With B3LYP-D4/C-PCM, we obtain for the third transition state in the aqueous cleavage of the Si-O bond of SiF3-OSiH3 (a cluster model of SiO2) by acid hydrolysis with H3O⁺ (4 further explicit waters, etchant at 1 mol/L, associative path; at this point: Si-O breaks) a Si–O distance to the leaving group of 2.672 angstrom and an unsigned wavenumber of the imaginary mode of 72 1/cm.
With B3LYP-D4/C-PCM, we obtain for the first transition state in the aqueous cleavage of the Si-O bond of Si(C6H5)(OH)2-OSiH3 (a cluster model of a low-k film or a silane's monolayer) by HF (3 further explicit waters, etchant at 1 mol/L, associative path; at this point: Si-F forms) a Si–O distance to the leaving group of 1.690 angstrom, an unsigned wavenumber of the imaginary mode of 158 1/cm, an internuclear distance of the nascent Si–F bond of 2.167 angstrom and a forming bond–leaving group bond angle of 175 degrees.